At the DFT-r2SCAN level, an In atom (bonded to 5 O; 3.88 Å from the defect) at interstitial H (charge -1; as a hydroxyl; nearest metals Ga at 2.4 Å, In at 2.5 Å, In at 2.6 Å, Ga at 2.9 Å and In at 3.1 Å) in amorphous phase of In-Ga-Zn-O with 3:1:1 cation stoichiometry (remark: not checked against measurements; a learned potential made the glass; it may ionize in a larger cell; metals trap two of the electrons, and in HSE06 such forms are almost never as stable as charge +1; includes a lasting rearrangement of the glass; without the cell's charged background, about 0.2 eV higher per unit of positive charge; with the core hole its sign may differ) shows an initial-state In 1s binding-energy shift (relative to its element's mean in the defect-free film) of -0.09 eV and an initial-state In 1s binding-energy shift (relative to the same atom without the defect) of 0.04 eV. According to DFT-HSE06, a complex of a carbon-for-nitrogen substitution and a magnesium-for-aluminum substitution in wurtzite aluminum nitride (P63mc) (charge +1, spin 1/2, about C1 symmetry) (remark: this charge is never the stable one) has a net spin on all the Al atoms of 0.09 electrons, a net spin on all the C atoms of 0.66 electrons, a net spin on all the Mg atoms of 0.04 electrons and a net spin on all the N atoms of 0.21 electrons. At the HSE06-D3(BJ)//r2SCAN+rVV10 level, the etch step (*Ge)2(*GeCl)GeCl + Br(g) → (*Ge)2GeBrCl + *GeCl• (Br• breaking the Ge-Ge dimer bond) on germanium (100)-(2×1) with a single chlorine on each dimer atom (1.28 nm² cell) (remark: not checked against measurements; without the halogen atom's spin-orbit coupling) shows an adsorption energy before reaction (negative if bound) of -0.26 eV and a reaction energy (from the separated reactants to the product) of -1.27 eV. At the harmonic transition-state theory on rev-vdW-DF2 level, the reaction Al(CH3)3* → Al(CH3)2* + CH3* on Al-terminated Al3Ti(110) precovered with 6.4 I per nm² (1.4 nm² cell) (remark: this method missed its lab check on clean surfaces' barriers; the layer has a lower arrangement that the search missed; the layer rearranges into a higher form than its reference, and a lower one may exist) shows a log10 of the forward rate constant in s⁻¹ (200 °C) of 0.5, a log10 of the forward rate constant in s⁻¹ (300 °C) of 2.3, a log10 of the forward rate constant in s⁻¹ (400 °C) of 3.6 and a log10 of the reaction probability per collision from the gas (300 °C, if the layer doesn't block it) of -10.4. At the PBEsol on HSE06 geometries level, a complex of a copper-for-zinc substitution and a magnesium-for-zinc substitution in wurtzite zinc(II) oxide (P63mc) (charge +1, spin 1, about C1 symmetry, nucleus: O with 1 Cu at 1.89 Å and 3 Zn at 1.99 to 2.04 Å, 1.89 Å from the atom with the most spin) shows an isotropic ¹⁷O hyperfine coupling a of -6.33 MHz, an axial ¹⁷O hyperfine coupling b (A∥ = a + 2b) of -6.84 MHz, a quadrupole coupling eQVzz/h of ¹⁷O of -1.36 MHz and a net spin on the atom (in its Voronoi cell) of 0.148 electrons. At the ωB97M-V/SMD//B3LYP-D4 with no outer waters level, [Cu(C2H8N2)3]2+ (solvent: water) (octahedral, doublet, ligand bound by 6 amine N; ligand, in any protonation state: ethylenediamine) shows an intrinsic atomic orbital charge on Cu of 1.31 e, a mean intrinsic atomic orbital charge per ethylenediamine ligand of 0.23 e, an intrinsic atomic orbital charge on the most positive H of 0.330 e and a spin population on Cu of 0.69. According to DFT-HSE06, a complex of a nitrogen-for-oxygen substitution and a nitrogen-for-oxygen substitution in anatase titania (I41/amd) (charge +1, spin 1/2, about Cs symmetry) (remark: this charge is never the stable one) has a net spin on all the N atoms of 0.71 electrons, a net spin on all the O atoms of 0.08 electrons and a net spin on all the Ti atoms of 0.21 electrons. At the DD-PBE0 on HSE06 geometries level, a complex of a magnesium-for-hafnium substitution and a tantalum-for-hafnium substitution in monoclinic hafnia (P21/c) (charge -2, spin 1/2, about C1 symmetry, nucleus: Ta with 7 O at 1.98 to 2.25 Å, part of the defect and with the most spin) shows a net spin on the atom (in its Voronoi cell) of 0.662 electrons. At the optB88-vdW//rev-vdW-DF2 level, adsorbed Ru(acac)2(CO)2 → adsorbed Ru(CH3C(O)CHC(CH2)O)(acac)(CO)2 + adsorbed H on Ru(0001) pre-covered by NH at 3.8 nm⁻² (1.59 nm² cell, acac: acetylacetonate) (remark: the same calculation in rev-vdW-DF2 missed its lab check on clean surfaces' barriers; any barrier to entering the layer is left out) shows an energy of the transition state relative to the gas-phase reactant of -2.04 eV. According to r2SCAN+rVV10, a Pca2_1 Hf0.5Zr0.5O2 (101) slab in vacuum (8 cation layers) (polar axis c, Hf and Zr in alternate planes, with 3 HF taken up on each face per 37 Å² cell) (remark: not checked against measurements; it may have no barrier to the lower form; sensitive to the arrangement of H; only metastable; the k-mesh can miss a band edge) has an ionisation energy (polarization's positive face) of 5.38 eV, an ionisation energy (polarization's negative face) of 7.87 eV, an electron affinity (polarization's positive face) of 2.08 eV, an electron affinity (polarization's negative face) of 4.57 eV and a calculated band gap (counting any surface states) of 3.30 eV. At the RPBE on r2SCAN geometries level, Zr solute in ruthenium aluminide (Pm-3m) (rich limits set by the pure elements or spontaneous vacancies, ignoring other compounds) (remark: the same calculation in r2SCAN missed its lab check; this route is in doubt) shows an equilibrium activation energy of diffusion by Ru vacancies, from its most stable site (Ru-rich) of 5.32 eV, an equilibrium activation energy of diffusion by Al vacancies, from its most stable site (Ru-rich) of 5.15 eV, an equilibrium activation energy of diffusion by Ru vacancies, from its most stable site (Al-rich) of 2.34 eV and an equilibrium activation energy of diffusion by Al vacancies, from its most stable site (Al-rich) of 7.25 eV. At the level of a mean-field microkinetic model on r2SCAN+rVV10//rev-vdW-DF2 (worse than guessing on published processes), the three-pulse thermal ALD process for CoSi2 with Co(CH2CHCH2)(CO)3 first, SiHCl3 second and H2 third on Co- and Si-co-terminated CoSi2(110) (doses: 10 Pa for 2 s then 100 Pa for 10 s then 100 Pa for 10 s, with 5 s purges) (remark: this model missed its lab check; the model has no sink for the precursor's carbon, so any that stays limits growth; some by-products' volatility is assumed; no growth of CoSi2; that may be false, as this functional puts deposition too far uphill) shows a net Co growth per cycle (100 °C) of 0.00 atoms/nm², a net Si growth per cycle (100 °C) of 0.00 atoms/nm², a net Co growth per cycle (200 °C) of 0.00 atoms/nm² and a net Si growth per cycle (200 °C) of 0.014 atoms/nm². At the DFT-r2SCAN level, a Ga atom (bonded to 5 O; to 4 O without the defect; 3.12 Å from the defect) at an O vacancy holding one H (charge +1; as H on metal; the missing O was bonded to 2 Ga and 1 Zn; nearest metals Zn at 1.6 Å, Ga at 1.7 Å, Ga at 3.1 Å, Ga at 3.1 Å and Ga at 3.3 Å) in amorphous In-Ga-Zn oxide (In:Ga:Zn = 1:4:1) (remark: not checked against measurements; a learned potential made the glass; without the cell's charged background, about 0.2 eV higher per unit of positive charge; with the core hole its sign may differ) shows an initial-state Ga 1s binding-energy shift (relative to its element's mean in the defect-free film) of 0.04 eV and an initial-state Ga 1s binding-energy shift (relative to the same atom without the defect) of 0.04 eV. At the r2SCAN+rVV10 level, the band of the O-C stretch of CH3 bonded to O (the lower in wavenumber of 2 such; one mode per cell) at the reacting site after the step Si-H* + Hf(OMe)4 → Si-Hf(OMe)3* + MeOH on H-saturated Si(100)-2×1 (two H per dimer, one on each Si) (1.2 nm² cell) (remark: the product may have lower forms) shows a mean length of the stretching bonds of 1.399 Å, a Cartesian force constant between the bond's two atoms (along the bond) of 22.6 eV/Å² and a share of the named motion in the band of 69 %. According to DFT-r2SCAN, diffusion of the pair of substitutional Sb and a vacancy on Si sites along the coincidence interface of tetragonal MoSi2(110) with Si-terminated 3C-SiC(111) (matched at 4:9 surface cells, rotated by 0.1°, SiC strained by -2% and -2.3%) (remark: this method missed its lab check; an idealized interface) has a segregation energy from the same defect in bulk MoSi2 (negative if bound) of -1.22 eV. According to transition-state theory on PBEsol with r2SCAN+rVV10's prefactor, a single Al adatom on Al(111) with a 3:1 Al:Ag mixed surface layer (remark: not checked against measurements; the added element's arrangement is assumed; only a scale, as the barrier is under 3 kT) has a rate per path of hopping in the easiest direction (400 °C) of 2.6e+11 s⁻¹. According to rev-vdW-DF2, the reaction CH3CH2I* → CH3CHI* + H* on Mo(110) precovered with 2.7 CH2CHCH2 per nm² (1.12 nm² cell) (remark: this method missed its lab check on clean surfaces' barriers; the barrier may be too high, as the path starts above the reactants' lowest state; any barrier to entering the layer is left out; a reactant or product has no intact minimum; further bonds break past the saddle) has an energy of the transition state relative to the gas-phase reactant of -0.24 eV. According to PBEsol on HSE06 geometries, a cobalt-for-aluminum substitution in α-aluminum oxide (R-3c) (charge -1, spin 3/2, about C3 symmetry, nucleus: Co with 6 O at 1.97 to 2.14 Å, part of the defect and with the most spin) has a net spin on the atom (in its Voronoi cell) of 2.557 electrons. According to DFT-PBEsol, the solute Mn on the (111) surface of Rh (Fm-3m) (unreconstructed, with the B step (close-packed, with a triangular microfacet), on the vicinal (332) surface with terraces 12.3 Å wide, one Mn per 8.0 Å of step, with Mn in place of a top-layer Rh atom at the step's foot) (remark: converged only to about 0.04 eV) has a change in the work function from the clean surface's of 0.08 eV. At the rev-vdW-DF2 level, SiF3/Si-terminated Mo3Si(110) with an F precoverage of 14.8 nm⁻² (1.35 nm² cell) (remark: the surface itself rearranges; the layer rearranges into a higher form than its reference, and a lower one may exist; the layer has a lower arrangement that the search missed; may include a further rebuilding of the surface) shows a net Bader charge on the adsorbate of 0.00 e, a work function change on adsorption of -0.01 eV and a highest harmonic wavenumber of the adsorbate of 933 cm-1. According to PBE0-D3(BJ)/SMD//B3LYP-D4, Si–N bond cleavage by OH⁻ at SiF2-NH in the SiF2NH(SiH2NH) ring (silicon nitride cluster model) in aqueous solution (3 further explicit waters, etchant at 1 mol/L, an alternative to the lowest path found, associative path) (remark: this method missed its lab check; ωB97M-V's Si-N barriers are far below those from measured etch rates) has a Gibbs energy barrier at 25 °C (largest rise from the reactants or any minimum reached first) of 42.2 kJ/mol. According to DFT-HSE06, Ir on Ti's site in tetragonal SrTiO3 (I4/mcm) (charge 0, spin 1/2, about C1 symmetry, nucleus: Sr with 12 O at 2.65 to 2.87 Å, 3.38 Å from the atom with the most spin) (remark: some of the distortion may be the host's own; the sign means little, as η is near 1) has a quadrupole coupling eQVzz/h of ⁸⁷Sr of -5.48 MHz and a field-gradient asymmetry η of 0.96. At the RPBE//r2SCAN+rVV10 level, initially bare GaN(10-10), after replacing 6.1 N per nm² by 3 F each (0.99 nm² cell) (remark: a rebuilt layer, which a real surface needn't reach) shows a shift of the vacuum level from the unmodified surface (against the potential deep in the slab) of 2.69 eV. According to harmonic transition-state theory on r2SCAN+rVV10//rev-vdW-DF2, the dissociation of SiBr3CH3* into SiBr2CH3* and Br* on Si-terminated hexagonal MoSi2(10-11) (remark: the same calculation in rev-vdW-DF2 missed its lab check on barriers; the surface itself rearranges) has a log10 of the forward rate constant in s⁻¹ (200 °C) of 3.8, a log10 of the forward rate constant in s⁻¹ (300 °C) of 5.3, a log10 of the forward rate constant in s⁻¹ (400 °C) of 6.3, a log10 of the backward rate constant in s⁻¹ (300 °C, per site at unit coverages) of -3.5 and a log10 of the reaction probability per collision from the gas (300 °C) of -7.1.